Relaxed structures from a DFT study of these cases:
- solid Cr(C5H7O3)3 (C5H7O3 has SMILES COC(=O)C=C(C)[O-]); molecular crystal, hypothetical packing copied from the Al analogue
- gaseous Cr(C5H7O3)3 (C5H7O3 has SMILES COC(=O)C=C(C)[O-]); hypothetical packing copied from the Al analogue

They can include metastable forms, forms that only their symmetry keeps from distorting, and reference structures, such as a clean host or a free molecule. Many lattices were held, and may come from another functional.

A free molecule (15 C, 1 Cr, 21 H and 9 O atoms, net moment 3 μB), relaxed in rev-vdW-DF2:
46
pbc="F F F"
H 3.313 -0.231 3.011
H -3.55 -2.503 0.462
H -0.44 3.323 -2.815
H 3.286 -4.213 1.129
H 2.671 -3.183 -0.22
H 1.54 -3.762 1.041
H -1.961 -1.133 -3.421
H -2.547 -2.794 -3.817
H -0.913 -2.547 -3.093
H 3.475 1.6 -3.859
H 2.643 0.17 -3.137
H 3.447 1.362 -2.07
H 1.391 2.546 3.808
H 2.493 3.129 2.552
H 3.095 1.987 3.797
H -3.327 -0.537 3.302
H -2.25 -1.899 3.648
H -3.797 -2.191 2.788
H -3.499 2.73 -1.254
H -2.534 4.047 -1.996
H -2.668 3.896 -0.214
O 2.906 -2.297 1.668
O -2.585 -2.363 -1.838
O 1.692 2.037 -3.002
O 1.208 -1.242 0.636
O -0.999 -0.98 -1.043
O 1.076 0.832 -1.205
O 0.812 1.396 1.499
O -1.213 -0.458 1.708
O -1.411 1.573 -0.134
C 2.138 -1.193 1.499
C -2.029 -1.684 -0.805
C 0.795 1.761 -2.024
C 2.482 -0.099 2.321
C -2.675 -1.856 0.437
C -0.366 2.564 -2.039
C 1.811 1.12 2.273
C -2.232 -1.25 1.61
C -1.386 2.433 -1.1
C 2.57 -3.434 0.845
C -1.952 -2.191 -3.123
C 2.891 1.233 -3.008
C 2.237 2.253 3.168
C -2.956 -1.496 2.907
C -2.587 3.339 -1.16
Cr -0.097 0.206 0.27

A free molecule (15 C, 1 Cr, 21 H and 9 O atoms, net moment 1 μB), relaxed in rev-vdW-DF2:
46
pbc="F F F"
H 3.402 -0.168 2.831
H -3.516 -2.635 0.469
H -0.352 3.419 -2.716
H 3.245 -4.192 1.016
H 2.495 -3.188 -0.284
H 1.495 -3.757 1.088
H -1.951 -1.229 -3.417
H -2.411 -2.934 -3.794
H -0.813 -2.56 -3.043
H 3.535 1.593 -3.721
H 2.636 0.169 -3.072
H 3.445 1.298 -1.942
H 1.467 2.568 3.759
H 2.444 3.174 2.412
H 3.182 2.064 3.613
H -3.438 -0.583 3.272
H -2.305 -1.886 3.661
H -3.825 -2.266 2.789
H -3.475 2.836 -1.25
H -2.464 4.157 -1.924
H -2.64 3.945 -0.152
O 2.9 -2.271 1.56
O -2.52 -2.473 -1.825
O 1.741 2.06 -2.904
O 1.11 -1.24 0.666
O -1.039 -0.98 -1.021
O 1.033 0.818 -1.164
O 0.747 1.371 1.505
O -1.312 -0.437 1.695
O -1.438 1.583 -0.139
C 2.115 -1.172 1.44
C -2.027 -1.749 -0.79
C 0.81 1.784 -1.957
C 2.516 -0.06 2.21
C -2.68 -1.939 0.444
C -0.322 2.628 -1.969
C 1.812 1.14 2.205
C -2.29 -1.281 1.609
C -1.371 2.487 -1.067
C 2.499 -3.423 0.79
C -1.874 -2.279 -3.1
C 2.913 1.218 -2.901
C 2.268 2.296 3.053
C -3.019 -1.531 2.902
C -2.551 3.42 -1.115
Cr -0.175 0.21 0.28

The crystal (Cr(C5H7O3)3, net moment 6 μB), relaxed in rev-vdW-DF2 with the lattice free:
{"group": "P-1", "cell": {"a": 6.192, "b": 10.038, "c": 14.762, "alpha": 90.84, "beta": 92.74, "gamma": 99.79}, "sites": [["C", "2i", 0.041, 0.9838, 0.633], ["C", "2i", 0.0999, 0.3016, 0.0424], ["C", "2i", 0.1126, 0.3807, 0.7355], ["C", "2i", 0.2191, 0.987, 0.16], ["C", "2i", 0.2282, 0.6523, 0.351], ["C", "2i", 0.2368, 0.7899, 0.8924], ["C", "2i", 0.251, 0.3302, 0.4946], ["C", "2i", 0.2539, 0.3275, 0.7983], ["C", "2i", 0.3023, 0.8403, 0.6052], ["C", "2i", 0.4047, 0.6602, 0.1005], ["C", "2i", 0.4085, 0.1029, 0.1651], ["C", "2i", 0.4125, 0.8996, 0.8883], ["C", "2i", 0.4195, 0.2977, 0.4315], ["C", "2i", 0.4521, 0.4015, 0.8327], ["C", "2i", 0.4746, 0.812, 0.5526], ["Cr", "2i", 0.3825, 0.6483, 0.7414], ["H", "2i", 0.0435, 0.9494, 0.4086], ["H", "2i", 0.0485, 0.3872, 0.0062], ["H", "2i", 0.0649, 0.0266, 0.1652], ["H", "2i", 0.0753, 0.1039, 0.3457], ["H", "2i", 0.1065, 0.3513, 0.4543], ["H", "2i", 0.1257, 0.0387, 0.6932], ["H", "2i", 0.1641, 0.6394, 0.4191], ["H", "2i", 0.1702, 0.3347, 0.1102], ["H", "2i", 0.2016, 0.2474, 0.5412], ["H", "2i", 0.2022, 0.2243, 0.8203], ["H", "2i", 0.2117, 0.9269, 0.0969], ["H", "2i", 0.2181, 0.2585, 0.0031], ["H", "2i", 0.2332, 0.9199, 0.2179], ["H", "2i", 0.2381, 0.6515, 0.1254], ["H", "2i", 0.2617, 0.5554, 0.3248], ["H", "2i", 0.3185, 0.4224, 0.5354], ["H", "2i", 0.3766, 0.7297, 0.3533], ["H", "2i", 0.3909, 0.6038, 0.035], ["H", "2i", 0.4099, 0.9869, 0.9327], ["H", "2i", 0.4694, 0.7671, 0.089], ["H", "2i", 0.4795, 0.1227, 0.5041], ["O", "2i", 0.0727, 0.7054, 0.2906], ["O", "2i", 0.0857, 0.8073, 0.9524], ["O", "2i", 0.1436, 0.498, 0.7023], ["O", "2i", 0.203, 0.9428, 0.5753], ["O", "2i", 0.2118, 0.6786, 0.8477], ["O", "2i", 0.2311, 0.7786, 0.6753], ["O", "2i", 0.3894, 0.2, 0.2216], ["O", "2i", 0.4573, 0.3806, 0.365], ["O", "2i", 0.4705, 0.4749, 0.1879]]}

A free molecule (15 C, 1 Cr, 21 H and 9 O atoms, net moment 3 μB), relaxed in rev-vdW-DF2:
46
pbc="F F F"
H 3.361 0.361 2.817
H -3.591 -2.555 0.742
H -0.226 3.04 -3.108
H 3.366 -3.905 1.727
H 2.58 -3.171 0.277
H 1.598 -3.543 1.727
H -1.848 -1.819 -3.249
H -2.352 -3.548 -3.368
H -0.771 -3.104 -2.621
H 3.713 1.159 -3.691
H 2.771 -0.213 -2.992
H 3.504 1.006 -1.905
H 2.313 3.548 1.884
H 3.068 2.664 3.25
H 1.341 3.146 3.307
H -2.477 -1.354 3.829
H -3.971 -1.846 2.964
H -3.572 -0.113 3.199
H -3.439 2.576 -1.821
H -2.385 3.823 -2.563
H -2.686 3.806 -0.795
O 2.934 -1.938 1.938
O -2.516 -2.774 -1.504
O 1.869 1.683 -3.035
O 1.106 -1.152 0.889
O -1.023 -1.206 -0.894
O 1.056 0.599 -1.24
O 0.65 1.588 1.29
O -1.384 -0.237 1.714
O -1.493 1.469 -0.44
C 2.106 -0.909 1.632
C -2.037 -1.904 -0.581
C 0.882 1.492 -2.126
C 2.468 0.333 2.196
C -2.738 -1.887 0.644
C -0.244 2.327 -2.287
C 1.724 1.495 2.004
C -2.374 -1.07 1.71
C -1.355 2.267 -1.45
C 2.588 -3.22 1.375
C -1.818 -2.806 -2.766
C 3.038 0.848 -2.887
C 2.152 2.782 2.658
C -3.156 -1.112 2.996
C -2.529 3.18 -1.687
Cr -0.201 0.196 0.243
